Simulation summary

NiPtSi (P4/nmm); r2SCAN meta-GGA; bulk modulus 231 GPa
Tl$_2$(OH)Cl (P2$_1$/m); r²SCAN+rVV10; exfoliation energy 20.6 meV/Å²; depth of a free layer's highest filled level below the vacuum's 5.76 eV; net moment of a free layer 0 μB per nm²; calculated excess of a free layer's least direct gap over its band gap 0.11 eV; calculated excess of a free layer's band gap over the crystal's 0.77 eV
Li$_3$RuRh (R3m); r2SCAN meta-GGA (remark: the magnetic order is undecided); magnetic moment 0.10 μB/atom
KLuTe$_2$ (P6$_3$/mmc); HSE06 hybrid DFT; calculated band gap 2.02 eV
BiZnO$_2$Cl (P4mm); HSE06 hybrid DFT; calculated band gap 3.28 eV
LaAsS (Pnma); HSE06 hybrid DFT; magnetic moment 0.00 μB/atom
Cs$_3$MgInSn$_3$ (Pmn2$_1$); GGA-PBE; volume 47.4 Å³/atom
Nb2GaC MAX phase (P63/mmc); r2SCAN meta-GGA; magnetic moment 0.00 μB/atom
Ba$_2$Fe$_5$O$_8$(BO$_3$) (P3); r2SCAN meta-GGA; volume 13.1 Å³/atom
K$_2$NaNi$_3$O$_6$ (C2/m); r²SCAN+U; calculated least direct gap 0.88 eV
K8Pb (R-3); r2SCAN meta-GGA; magnetic moment 0.00 μB/atom
CeAu₂Si₂ (cerium gold silicide) (I4/mmm); GGA-PBE; formation energy -0.59 eV/atom
CaBe2AsP (P-3m1); r2SCAN meta-GGA; density 3.24 g/cm³; energy above competing phases 6 meV/atom; cohesive energy 3.99 eV/atom
HfMnRh$_2$ (P4/mmm); r2SCAN meta-GGA; formation energy -0.83 eV/atom
CuCrF$_6$ (R$\bar{3}$); HSE06 hybrid DFT; band gap by HSE06 1.73 eV
Dy$_2$CdS$_4$ (Fd$\bar{3}$m); HSE06 hybrid DFT (remark: 4f levels left out); calculated least direct gap 1.94 eV [experimental value: band gap 2.5 eV (spinel)]